{"compound": "defect chalcopyrite MnGa₂S₄", "method": "r2SCAN", "maximum phonon wavenumber [cm⁻¹]": 381, "maximum ωLO(Γ) [cm⁻¹]": 381, "arithmetic mean of the phonon frequencies [cm⁻¹]": 223, "Debye temperature from the first moment of the phonon density of states [K]": 428, "max. phononic bandgap width [cm⁻¹]": 31, "zero-point energy [meV/atom]": 41.5}
{"compound": "RbSmSe2", "space_group": "R-3m", "method": "r2SCAN+rVV10", "maximum phonon wavenumber [cm⁻¹]": 200, "maximum ωLO(Γ) [cm⁻¹]": 200, "arithmetic mean of the phonon frequencies [cm⁻¹]": 111, "Debye temperature from the first moment of the phonon density of states [K]": 213, "max. phononic bandgap width [cm⁻¹]": 0, "zero-point energy [meV/atom]": 20.7}
{"compound": "AuSO4", "space_group": "P-1", "method": "r2SCAN+rVV10", "maximum phonon wavenumber [cm⁻¹]": 1302, "maximum ωLO(Γ) [cm⁻¹]": 1298, "arithmetic mean of the phonon frequencies [cm⁻¹]": 471, "Debye temperature from the first moment of the phonon density of states [K]": 903, "max. phononic bandgap width [cm⁻¹]": 187, "zero-point energy [meV/atom]": 87.5}
{"compound": "SrCo₂(AsO₄)₂", "space_group": "P-1, no. 2", "method": "r2SCAN+U", "maximum phonon wavenumber [cm⁻¹]": 911, "maximum ωLO(Γ) [cm⁻¹]": 911, "arithmetic mean of the phonon frequencies [cm⁻¹]": 370, "Debye temperature from the first moment of the phonon density of states [K]": 710, "max. phononic bandgap width [cm⁻¹]": 191, "zero-point energy [meV/atom]": 68.8}
{"compound": "Tm6Zn23", "space_group": "Fm-3m", "method": "r2SCAN", "maximum phonon wavenumber [cm⁻¹]": 240, "arithmetic mean of the phonon frequencies [cm⁻¹]": 133, "Debye temperature from the first moment of the phonon density of states [K]": 254, "max. phononic bandgap width [cm⁻¹]": 0, "zero-point energy [meV/atom]": 24.7, "heat capacity per unit mass at constant volume and 298 K [J g⁻¹ K⁻¹]": 0.277}
{"compound": "C₆H₈MnO₄S₂", "space_group": "P2₁2₁2, no. 18", "method": "r2SCAN+rVV10", "maximum phonon wavenumber [cm⁻¹]": 3096, "maximum ωLO(Γ) [cm⁻¹]": 3096, "arithmetic mean of the phonon frequencies [cm⁻¹]": 1004, "Debye temperature from the first moment of the phonon density of states [K]": 1925, "max. phononic bandgap width [cm⁻¹]": 1364, "zero-point energy [meV/atom]": 186.7}
{"compound": "ordered NaAlTe₀.₅S₁.₅", "space_group": "C2, no. 5", "method": "r2SCAN+rVV10", "maximum phonon wavenumber [cm⁻¹]": 508, "maximum ωLO(Γ) [cm⁻¹]": 508, "arithmetic mean of the phonon frequencies [cm⁻¹]": 218, "Debye temperature from the first moment of the phonon density of states [K]": 417, "max. phononic bandgap width [cm⁻¹]": 37, "zero-point energy [meV/atom]": 40.5}
{"compound": "CaMnO2", "space_group": "Pmmn", "method": "r2SCAN+U", "maximum phonon wavenumber [cm⁻¹]": 555, "maximum ωLO(Γ) [cm⁻¹]": 555, "arithmetic mean of the phonon frequencies [cm⁻¹]": 281, "Debye temperature from the first moment of the phonon density of states [K]": 539, "max. phononic bandgap width [cm⁻¹]": 0, "zero-point energy [meV/atom]": 52.2}
{"compound": "ordered Sr₀.₈Ca₀.₂Te", "space_group": "I4/mmm, no. 139", "method": "r2SCAN+rVV10", "maximum phonon wavenumber [cm⁻¹]": 195, "maximum ωLO(Γ) [cm⁻¹]": 195, "arithmetic mean of the phonon frequencies [cm⁻¹]": 102, "Debye temperature from the first moment of the phonon density of states [K]": 197, "max. phononic bandgap width [cm⁻¹]": 0, "zero-point energy [meV/atom]": 19.1}
{"compound": "1T-Gd2CCl2", "space_group": "P-3m1", "method": "r2SCAN+rVV10", "maximum phonon wavenumber [cm⁻¹]": 549, "maximum ωLO(Γ) [cm⁻¹]": 532, "arithmetic mean of the phonon frequencies [cm⁻¹]": 198, "Debye temperature from the first moment of the phonon density of states [K]": 379, "max. phononic bandgap width [cm⁻¹]": 13, "zero-point energy [meV/atom]": 36.8}
{"compound": "GeSe₂", "space_group": "Ibam, no. 72", "method": "r2SCAN+rVV10", "maximum phonon wavenumber [cm⁻¹]": 335, "arithmetic mean of the phonon frequencies [cm⁻¹]": 159, "Debye temperature from the first moment of the phonon density of states [K]": 304, "max. phononic bandgap width [cm⁻¹]": 0, "zero-point energy [meV/atom]": 29.5, "heat capacity per unit mass at constant volume and 298 K [J g⁻¹ K⁻¹]": 0.304}
{"compound": "TiVO3", "space_group": "R-3", "method": "r2SCAN+U", "maximum phonon wavenumber [cm⁻¹]": 692, "maximum ωLO(Γ) [cm⁻¹]": 677, "arithmetic mean of the phonon frequencies [cm⁻¹]": 378, "Debye temperature from the first moment of the phonon density of states [K]": 725, "max. phononic bandgap width [cm⁻¹]": 18, "zero-point energy [meV/atom]": 70.2}
{"compound": "Pb₂P₃O₁₀", "space_group": "Cm, no. 8", "method": "r2SCAN", "remark": "has imaginary modes; may be too low, without LO-TO splitting", "maximum phonon wavenumber [cm⁻¹]": 1145}
{"compound": "HfPdGa", "space_group": "P-62c, no. 190", "method": "r2SCAN", "maximum phonon wavenumber [cm⁻¹]": 235, "arithmetic mean of the phonon frequencies [cm⁻¹]": 138, "Debye temperature from the first moment of the phonon density of states [K]": 264, "max. phononic bandgap width [cm⁻¹]": 0, "zero-point energy [meV/atom]": 25.6, "heat capacity per unit mass at constant volume and 298 K [J g⁻¹ K⁻¹]": 0.203}
{"compound": "Ag₅Al₂F₁₂", "space_group": "C2/m, no. 12", "method": "r2SCAN", "maximum phonon wavenumber [cm⁻¹]": 750, "maximum ωLO(Γ) [cm⁻¹]": 750, "arithmetic mean of the phonon frequencies [cm⁻¹]": 254, "Debye temperature from the first moment of the phonon density of states [K]": 487, "max. phononic bandgap width [cm⁻¹]": 65, "zero-point energy [meV/atom]": 47.2}
{"compound": "NaEuCu₂F₈", "space_group": "I422, no. 97", "method": "r2SCAN", "maximum phonon wavenumber [cm⁻¹]": 562, "maximum ωLO(Γ) [cm⁻¹]": 562, "arithmetic mean of the phonon frequencies [cm⁻¹]": 255, "Debye temperature from the first moment of the phonon density of states [K]": 488, "max. phononic bandgap width [cm⁻¹]": 44, "zero-point energy [meV/atom]": 47.4}
{"compound": "MnTaO₄", "space_group": "P-1, no. 2", "method": "r2SCAN+U", "maximum phonon wavenumber [cm⁻¹]": 827, "maximum ωLO(Γ) [cm⁻¹]": 827, "arithmetic mean of the phonon frequencies [cm⁻¹]": 382, "Debye temperature from the first moment of the phonon density of states [K]": 732, "max. phononic bandgap width [cm⁻¹]": 9, "zero-point energy [meV/atom]": 71.0}
{"compound": "AuScO₂", "space_group": "R-3m, no. 166", "method": "r2SCAN", "maximum phonon wavenumber [cm⁻¹]": 696, "maximum ωLO(Γ) [cm⁻¹]": 696, "arithmetic mean of the phonon frequencies [cm⁻¹]": 311, "Debye temperature from the first moment of the phonon density of states [K]": 597, "max. phononic bandgap width [cm⁻¹]": 13, "zero-point energy [meV/atom]": 57.9}
{"compound": "MgScCrS₄", "space_group": "Imma, no. 74", "method": "r2SCAN", "maximum phonon wavenumber [cm⁻¹]": 411, "maximum ωLO(Γ) [cm⁻¹]": 411, "arithmetic mean of the phonon frequencies [cm⁻¹]": 242, "Debye temperature from the first moment of the phonon density of states [K]": 465, "max. phononic bandgap width [cm⁻¹]": 0, "zero-point energy [meV/atom]": 45.1}
{"compound": "kukharenkoite-(Ce) (Ba₂Ce(CO₃)₃F)", "method": "r2SCAN+U", "maximum phonon wavenumber [cm⁻¹]": 1553, "maximum ωLO(Γ) [cm⁻¹]": 1548, "arithmetic mean of the phonon frequencies [cm⁻¹]": 499, "Debye temperature from the first moment of the phonon density of states [K]": 957, "max. phononic bandgap width [cm⁻¹]": 345, "zero-point energy [meV/atom]": 92.7}
{"compound": "KCuHfS₃", "space_group": "Cmcm, no. 63", "method": "r2SCAN", "maximum phonon wavenumber [cm⁻¹]": 344, "arithmetic mean of the phonon frequencies [cm⁻¹]": 184, "Debye temperature from the first moment of the phonon density of states [K]": 354, "max. phononic bandgap width [cm⁻¹]": 0, "zero-point energy [meV/atom]": 34.3, "heat capacity per unit mass at constant volume and 298 K [J g⁻¹ K⁻¹]": 0.366}
{"compound": "Ba3Gd2O7", "space_group": "I4/mmm", "method": "r2SCAN", "remark": "has imaginary modes; may be too low, without LO-TO splitting", "maximum phonon wavenumber [cm⁻¹]": 619}
{"compound": "SrPtWO₆", "space_group": "P312, no. 149", "method": "r2SCAN", "maximum phonon wavenumber [cm⁻¹]": 771, "arithmetic mean of the phonon frequencies [cm⁻¹]": 360, "Debye temperature from the first moment of the phonon density of states [K]": 691, "max. phononic bandgap width [cm⁻¹]": 150, "zero-point energy [meV/atom]": 67.0, "heat capacity per unit mass at constant volume and 298 K [J g⁻¹ K⁻¹]": 0.301}
{"compound": "Er2O2Se", "space_group": "P-3m1", "method": "r2SCAN", "maximum phonon wavenumber [cm⁻¹]": 569, "maximum ωLO(Γ) [cm⁻¹]": 568, "arithmetic mean of the phonon frequencies [cm⁻¹]": 254, "Debye temperature from the first moment of the phonon density of states [K]": 488, "max. phononic bandgap width [cm⁻¹]": 71, "zero-point energy [meV/atom]": 47.3}
{"compound": "Ba2IrO5", "space_group": "Pnma", "method": "r2SCAN", "maximum phonon wavenumber [cm⁻¹]": 738, "maximum ωLO(Γ) [cm⁻¹]": 738, "arithmetic mean of the phonon frequencies [cm⁻¹]": 294, "Debye temperature from the first moment of the phonon density of states [K]": 564, "max. phononic bandgap width [cm⁻¹]": 120, "zero-point energy [meV/atom]": 54.7}
{"compound": "MnNiAs", "space_group": "P-62m", "method": "r2SCAN", "maximum phonon wavenumber [cm⁻¹]": 282, "arithmetic mean of the phonon frequencies [cm⁻¹]": 166, "Debye temperature from the first moment of the phonon density of states [K]": 319, "max. phononic bandgap width [cm⁻¹]": 0, "zero-point energy [meV/atom]": 30.9, "heat capacity per unit mass at constant volume and 298 K [J g⁻¹ K⁻¹]": 0.374}
{"compound": "Ba₃GaN₃", "space_group": "P6₃/m, no. 176", "method": "r2SCAN", "maximum phonon wavenumber [cm⁻¹]": 586, "maximum ωLO(Γ) [cm⁻¹]": 583, "arithmetic mean of the phonon frequencies [cm⁻¹]": 221, "Debye temperature from the first moment of the phonon density of states [K]": 424, "max. phononic bandgap width [cm⁻¹]": 95, "zero-point energy [meV/atom]": 41.1}
{"compound": "Co₂N", "space_group": "Pnnm, no. 58", "method": "r2SCAN", "remark": "may be too low, without LO-TO splitting", "maximum phonon wavenumber [cm⁻¹]": 588}
{"compound": "Li₄RuTcO₆", "space_group": "C2, no. 5", "method": "r2SCAN", "maximum phonon wavenumber [cm⁻¹]": 738, "maximum ωLO(Γ) [cm⁻¹]": 738, "arithmetic mean of the phonon frequencies [cm⁻¹]": 379, "Debye temperature from the first moment of the phonon density of states [K]": 727, "max. phononic bandgap width [cm⁻¹]": 0, "zero-point energy [meV/atom]": 70.5}
{"compound": "Nd₂O₂(O₂)", "space_group": "C2/m, no. 12", "method": "r2SCAN", "maximum phonon wavenumber [cm⁻¹]": 864, "arithmetic mean of the phonon frequencies [cm⁻¹]": 311, "Debye temperature from the first moment of the phonon density of states [K]": 597, "max. phononic bandgap width [cm⁻¹]": 302, "zero-point energy [meV/atom]": 57.9, "heat capacity per unit mass at constant volume and 298 K [J g⁻¹ K⁻¹]": 0.345}
{"compound": "Mg₂Al₃TiS₈", "space_group": "R-3m, no. 166", "method": "r2SCAN", "maximum phonon wavenumber [cm⁻¹]": 455, "maximum ωLO(Γ) [cm⁻¹]": 455, "arithmetic mean of the phonon frequencies [cm⁻¹]": 257, "Debye temperature from the first moment of the phonon density of states [K]": 494, "max. phononic bandgap width [cm⁻¹]": 0, "zero-point energy [meV/atom]": 47.9}
{"compound": "V2O3F", "space_group": "Amm2", "method": "r2SCAN+U", "maximum phonon wavenumber [cm⁻¹]": 739, "maximum ωLO(Γ) [cm⁻¹]": 737, "arithmetic mean of the phonon frequencies [cm⁻¹]": 376, "Debye temperature from the first moment of the phonon density of states [K]": 722, "max. phononic bandgap width [cm⁻¹]": 0, "zero-point energy [meV/atom]": 70.0}